Q: What does LDA+U give for orthorhombic CuGeO<sub>3</sub> in Pmma, No. 51 (remark: not the ground state)?
A: The max. atomic spin moment m<sub>s</sub> is 0.729 μ_B.

Q: What does HSE06 give for a (11-20)-oriented surface of AgMnSe<sub>2</sub> in R3m, No. 160 (5.5 Å thin film) (remark: not the ground state)?
A: The max. atomic spin moment m<sub>s</sub> is 4.283 μ_B.